According to ωB97M(2) with measured sublimation enthalpies and rev-vdW-DF2's formation energy of the solid, the reaction Ti(N(CH3)2)2Cl2(g) + 3 SiH3N(CH3)2(g) → TiSi2(s) + 5 CH3NCH2(g) + SiCl2(g) + 7 H2(g) (remark: the same calculation in ωB97M-V missed its lab check) has a ΔH(298 K) of reaction of 7.64 eV.
At the ωB97M(2) with measured sublimation enthalpies and rev-vdW-DF2's formation energy of the solid level, MoSi2(s) growth from the gas-phase reactants Mo(PF3)6 + 2 SiHCl3 + 2 H2 with 6 PF3 and 6 HCl as gaseous by-products (remark: the same calculation in ωB97M-V missed its lab check) shows a ΔH(298 K) of reaction of 5.99 eV.
At the ωB97M(2) with measured sublimation enthalpies and rev-vdW-DF2's formation energy of the solid level, the reaction Ru(acac)2(CO)2(g) + Al(CH3)3(g) → RuAl(s) + 1/2 CH3CHCHC(CH3)O(g) + 3 CH3CCH(g) + 3/2 HCHO(g) + 2 CO(g) + 2 H2O(g) (acac: acetylacetonate) (remark: the same calculation in ωB97M-V missed its lab check) shows a ΔH(298 K) of reaction of 7.29 eV.
According to CCSD(T) with measured sublimation enthalpies, the reaction Ru(PF3)5(g) + 15/2 N2H4(g) → Ru(s) + 15/2 N2(g) + 5 PH3(g) + 15 HF(g) has a ΔH(298 K) of reaction of 1.68 eV.
At the ωB97M(2) with measured sublimation enthalpies level, the reaction MoO2(acac)2(g) + 15/16 (CH3)3CNH2(g) → Mo(s) + 19/8 CH3CCC(CH3)O(g) + 15/16 CH3CN(g) + 29/8 H2O(g) (acac: acetylacetonate) (remark: the same calculation in ωB97M-V missed its lab check) shows a ΔH(298 K) of reaction of 6.80 eV.
According to ωB97M-V with measured sublimation enthalpies, the reaction Ir(MeCp)(chd)(g) + 12 NH3(g) → Ir(s) + 12 HCN(g) + 39/2 H2(g) (chd: 1,3-cyclohexadiene) (remark: this method missed its lab check) has a ΔH(298 K) of reaction of 21.46 eV.
At the CCSD(T) with measured sublimation enthalpies level, the reaction Ni(CH2CHCH2)2(g) → Ni(s) + 3 C2H2(g) + 2 H2(g) shows a ΔH(298 K) of reaction of 5.37 eV.
At the ωB97M-V with measured sublimation enthalpies and rev-vdW-DF2's formation energy of the solid level, the reaction Ni(EtCp)2(g) + 4 SiH3Cl(g) → NiSi2(s) + 2 cyclo[C(CCH2)CHCHCHCH](g) + 2 SiCl2(g) + 9 H2(g) (remark: this method missed its lab check) shows a ΔH(298 K) of reaction of 6.59 eV.
At the CCSD(T) with measured sublimation enthalpies and rev-vdW-DF2's formation energy of the solid level, the reaction Ti(N(CH3)2)3Cp(g) + 3/2 [AlI3]2(g) + 11/2 H2(g) → Al3Ti(s) + 3 CH3NCH2(g) + 5/2 C2H4(g) + 9 HI(g) shows a ΔH(298 K) of reaction of 13.99 eV.
According to CCSD(T) with measured sublimation enthalpies and rev-vdW-DF2's formation energy of the solid, the reaction Ti(N(CH3)2)4(g) + Al(C2H5)3(g) → TiAl(s) + 2 HN(CH3)2(g) + 2 CH3NCH2(g) + 3 C2H4(g) + 3/2 H2(g) has a ΔH(298 K) of reaction of 5.39 eV.
According to CCSD(T) with measured sublimation enthalpies and rev-vdW-DF2's formation energy of the solid, the reaction RhCl(PF3)2(g) + 2 Al(CH3)3(g) → RhAl(s) + Al(CH3)2Cl(g) + 2 PF3(g) + 4 CH3(g) has a ΔH(298 K) of reaction of 3.10 eV.
According to ωB97M(2) with measured sublimation enthalpies and rev-vdW-DF2's formation energy of the solid, NbSi2(s) formation via NbCl5(g) + 13/4 SiH3N(CH3)2(g) → NbSi2(s) + 5/4 SiCl4(g) + 13/4 CH3NCH2(g) + 13/2 H2(g) (remark: the same calculation in ωB97M-V missed its lab check) has a ΔH(298 K) of reaction of 1.22 eV.
According to CCSD(T) with measured sublimation enthalpies and rev-vdW-DF2's formation energy of the solid, the reaction 3 IrCl(CO)3(g) + 13/6 Si3H8(g) → Ir3Si5(s) + 3/2 SiCl2(g) + 9 CO(g) + 26/3 H2(g) has a ΔH(298 K) of reaction of -2.98 eV.
At the ωB97M-V with measured sublimation enthalpies level, the reaction Rh(EtCp)(cod)(g) + 39/2 HCHO(g) → Rh(s) + 39/2 CO(g) + 15 CH4(g) (cod: 1,5-cyclooctadiene) (remark: this method missed its lab check) shows a ΔH(298 K) of reaction of -13.71 eV.
At the ωB97M-V with measured sublimation enthalpies and rev-vdW-DF2's formation energy of the solid level, the reaction Ni(iPr-dad)2(g) + 2 SiH2Cl2(g) → NiSi(s) + SiCl2(g) + 2 CH3CN(g) + 5 C2H2(g) + 2 HCN(g) + 8 H2(g) + 2 HCl(g) (iPr-dad: 1,4-diisopropyl-1,4-diazabutadiene) (remark: this method missed its lab check) shows a ΔH(298 K) of reaction of 18.54 eV.
According to ωB97M(2) with measured sublimation enthalpies and rev-vdW-DF2's formation energy of the solid, the reaction Al(CH3CH(CH2)CH3)3(g) + Co(Me-amd)2(g) → CoAl(s) + CH3CH(CH3)CH3(g) + 2 CH3C(CH2)CH3(g) + 1/4 CH3CCH(g) + 13/4 CH3CN(g) + 3/4 HCN(g) + 15/4 H2(g) (Me-amd: N,N'-dimethylacetamidinate) (remark: the same calculation in ωB97M-V missed its lab check) has a ΔH(298 K) of reaction of 2.28 eV.